DFT results

## β-silicon nitride (P6_3/m), point defect Si(N), on the N site with 3 Si neighbours at a mean 1.74 Å, net spin 1 μB at charge 0 and 0 μB at charge -1, in a metastable form at charge 0
r2SCAN + one-dimensional multiphonon theory with HSE06 coupling results
remark: one charge is never the lowest (negative U); from an extrapolated curve; other routes probably dominate; depends on where the coupling is taken; such values missed their lab check badly, and real capture can be far faster
direct multiphonon capture cross-section at 300 K (hole capture at charge -1): 2.7e-16 cm²

## monoclinic HfO2 (P21/c), Hg on Hf's site, net spin 0 μB at charge +2 and 1 μB at charge +1
HSE06 + one-dimensional multiphonon theory results
remark: the host also self-traps holes; such values missed their lab check badly, and real capture can be far faster
direct multiphonon capture cross-section at 300 K (hole capture at charge +1): 6.2e-18 cm²
direct multiphonon capture cross-section at 150 K (hole capture at charge +1): 9.9e-19 cm²
direct multiphonon capture cross-section at 450 K (hole capture at charge +1): 1.3e-17 cm²
direct multiphonon capture coefficient at 300 K (hole capture at charge +1): 4.1e-11 cm³/s
activation energy of the capture cross-section near 300 K (hole capture at charge +1): 0.06 eV